Simulation summary

When the oxidative addition [Rh(Me-amd)(CO)₂] + HBr → [RhH(Me-amd)Br(CO)₂] in the gas phase (Me-amd: N,N'-dimethylacetamidinate) is calculated with ωB97M-V//ωB97X-D3(BJ), the Eckart tunneling factor at the highest transition state (100 °C) is 1.1, the Eckart tunneling factor at the highest transition state (200 °C) is 1.1, the Eckart tunneling factor at the highest transition state (300 °C) is 1.1 and the Eckart tunneling factor at the highest transition state (400 °C) is 1.

We ran ωB97M-V//ωB97X-D3(BJ) on the gas-phase oxygen atom transfer reaction Rh(CH₂CHCH₂)(CO)₂ + N₂O → RhO(CH₂CHCH₂)(CO)₂ + N₂ and found that its Eckart tunneling factor at the highest transition state (100 °C) is 1.4, its Eckart tunneling factor at the highest transition state (200 °C) is 1.2, its Eckart tunneling factor at the highest transition state (300 °C) is 1.1 and its Eckart tunneling factor at the highest transition state (400 °C) is 1.1.

We ran ωB97M-V//ωB97X-D3(BJ) on gas-phase ligand exchange between PtF₆ and Ga(CH₃)₃ to form Pt(CH₃)F₅ and Ga(CH₃)₂F and found that its Eckart tunneling factor at the highest transition state (100 °C) is 1, its Eckart tunneling factor at the highest transition state (200 °C) is 1, its Eckart tunneling factor at the highest transition state (300 °C) is 1 and its Eckart tunneling factor at the highest transition state (400 °C) is 1.

When the gas-phase protolysis Nb(N(CH3)2)5 + N2H4 → Nb(N(CH3)2)4(NH2NH) + HN(CH3)2 is calculated with ωB97M-V//ωB97X-D3(BJ), the Eckart tunneling factor at the highest transition state (100 °C) is 3.5, the Eckart tunneling factor at the highest transition state (200 °C) is 2.1, the Eckart tunneling factor at the highest transition state (300 °C) is 1.7 and the Eckart tunneling factor at the highest transition state (400 °C) is 1.5.

We ran ωB97M-V//ωB97X-D3(BJ) on the gas-phase reaction of Ti(CH₃)Cl₃ with (CH₃)₃CNH₂ to form Ti((CH₃)₃CNH)(CH₃)Cl₂ by proton transfer and HCl elimination and found that its Eckart tunneling factor at the highest transition state (100 °C) is 1.3, its Eckart tunneling factor at the highest transition state (200 °C) is 1.2, its Eckart tunneling factor at the highest transition state (300 °C) is 1.1 and its Eckart tunneling factor at the highest transition state (400 °C) is 1.1.

We ran ωB97M-V//ωB97X-D3(BJ) on the gas-phase protolysis WH2Cp2 + CH3SH → WH(CH3S)Cp2 + H2 and found that its Eckart tunneling factor at the highest transition state (100 °C) is 1.5, its Eckart tunneling factor at the highest transition state (200 °C) is 1.3, its Eckart tunneling factor at the highest transition state (300 °C) is 1.2 and its Eckart tunneling factor at the highest transition state (400 °C) is 1.1.

We ran ωB97M-V//ωB97X-D3(BJ) on SnCl₂F₂ + HF → SnClF₃ + HCl (gas-phase protonolysis) and found that its Eckart tunneling factor at the highest transition state (100 °C) is 1.3, its Eckart tunneling factor at the highest transition state (200 °C) is 1.2, its Eckart tunneling factor at the highest transition state (300 °C) is 1.1 and its Eckart tunneling factor at the highest transition state (400 °C) is 1.1.

We ran ωB97M-V//ωB97X-D3(BJ) on NbH₂Cl₃ + H₂ → NbH₃Cl₂ + HCl (gas-phase protonolysis) and found that its Eckart tunneling factor at the highest transition state (100 °C) is 1, its Eckart tunneling factor at the highest transition state (200 °C) is 1, its Eckart tunneling factor at the highest transition state (300 °C) is 1 and its Eckart tunneling factor at the highest transition state (400 °C) is 1.

When the formation of Nb(SiCl₂CH₃)(CH₃)₂Cl₂ from Nb(CH₃)₃Cl₂ and SiCl₂ via gas-phase insertion is calculated with ωB97M-V//ωB97X-D3(BJ), the Eckart tunneling factor at the highest transition state (100 °C) is 1, the Eckart tunneling factor at the highest transition state (200 °C) is 1, the Eckart tunneling factor at the highest transition state (300 °C) is 1 and the Eckart tunneling factor at the highest transition state (400 °C) is 1.

When Al(CH₃)₂I + HI → Al(CH₃)I₂ + CH₄ (gas-phase protonolysis) is calculated with ωB97M-V//ωB97X-D3(BJ), the Eckart tunneling factor at the highest transition state (100 °C) is 1.4, the Eckart tunneling factor at the highest transition state (200 °C) is 1.2, the Eckart tunneling factor at the highest transition state (300 °C) is 1.1 and the Eckart tunneling factor at the highest transition state (400 °C) is 1.1.

When gas-phase ligand exchange between MoF₅ and SiH₂I₂ to form MoF₄I and SiH₂FI is calculated with ωB97M-V//ωB97X-D3(BJ), the Eckart tunneling factor at the highest transition state (100 °C) is 1, the Eckart tunneling factor at the highest transition state (200 °C) is 1, the Eckart tunneling factor at the highest transition state (300 °C) is 1 and the Eckart tunneling factor at the highest transition state (400 °C) is 1.

When W(CH₃)₅Cl + HCl → W(CH₃)₄Cl₂ + CH₄ (gas-phase protonolysis) is calculated with ωB97M-V//ωB97X-D3(BJ), the Eckart tunneling factor at the highest transition state (100 °C) is 1.1, the Eckart tunneling factor at the highest transition state (200 °C) is 1.1, the Eckart tunneling factor at the highest transition state (300 °C) is 1 and the Eckart tunneling factor at the highest transition state (400 °C) is 1.

We ran ωB97M-V//ωB97X-D3(BJ) on BCl₃ + CH₃SH → BCl₂SCH₃ + HCl (gas-phase protonolysis) and found that its Eckart tunneling factor at the highest transition state (100 °C) is 2, its Eckart tunneling factor at the highest transition state (200 °C) is 1.5, its Eckart tunneling factor at the highest transition state (300 °C) is 1.3 and its Eckart tunneling factor at the highest transition state (400 °C) is 1.2.

When the gas-phase abstraction Al(N(CH3)2)3 + H → Al(CH3NCH2)(N(CH3)2)2 + H2 is calculated with ωB97M-V//ωB97X-D3(BJ), the Eckart tunneling factor at the highest transition state (100 °C) is 2.1, the Eckart tunneling factor at the highest transition state (200 °C) is 1.6, the Eckart tunneling factor at the highest transition state (300 °C) is 1.4 and the Eckart tunneling factor at the highest transition state (400 °C) is 1.3.

When the gas-phase reaction of AlCl₃ with CH₃C(O)OH to form Al(CH₃C(O)O)Cl₂ by proton transfer and HCl elimination is calculated with ωB97M-V//ωB97X-D3(BJ), the Eckart tunneling factor at the highest transition state (100 °C) is 1, the Eckart tunneling factor at the highest transition state (200 °C) is 1, the Eckart tunneling factor at the highest transition state (300 °C) is 1 and the Eckart tunneling factor at the highest transition state (400 °C) is 1.

When the gas-phase oxidative addition MoHCp(CO)2 + CH4 → MoH2(CH3)Cp(CO)2 is calculated with ωB97M-V//ωB97X-D3(BJ), the Eckart tunneling factor at the highest transition state (100 °C) is 1.6, the Eckart tunneling factor at the highest transition state (200 °C) is 1.3, the Eckart tunneling factor at the highest transition state (300 °C) is 1.2 and the Eckart tunneling factor at the highest transition state (400 °C) is 1.2.

We ran ωB97M-V//ωB97X-D3(BJ) on the gas-phase ligand exchange Al(CH3)2Cl + BCl3 → Al(CH3)Cl2 + BCl2CH3 and found that its Eckart tunneling factor at the highest transition state (100 °C) is 1.1, its Eckart tunneling factor at the highest transition state (200 °C) is 1, its Eckart tunneling factor at the highest transition state (300 °C) is 1 and its Eckart tunneling factor at the highest transition state (400 °C) is 1.

When the gas-phase reaction Hf(N(CH3)2)3Cp + cyclo[CH2SiH2CH2SiH2] → Hf(CH2SiH2CH2SiH2(cyclo[CHCHCHCHCH]))(N(CH3)2)3 (second reactant: a molecular model of a carbosilane ring of two Si; surface modeled: a low-k organosilicate) is calculated with ωB97M-V//ωB97X-D3(BJ) (remark: another of the model's groups binds in the highest saddle, which may lie too low), the Eckart tunneling factor at the highest transition state (100 °C) is 1, the Eckart tunneling factor at the highest transition state (200 °C) is 1, the Eckart tunneling factor at the highest transition state (300 °C) is 1 and the Eckart tunneling factor at the highest transition state (400 °C) is 1.

When the gas-phase protolysis Rh(EtCp)(CO)2 + PH3 → Rh(PH2)(CO)2 + EtCpH (EtCpH: 1-ethylcyclopentadiene) is calculated with ωB97M-V//ωB97X-D3(BJ), the Eckart tunneling factor at the highest transition state (100 °C) is 1, the Eckart tunneling factor at the highest transition state (200 °C) is 1, the Eckart tunneling factor at the highest transition state (300 °C) is 1 and the Eckart tunneling factor at the highest transition state (400 °C) is 1.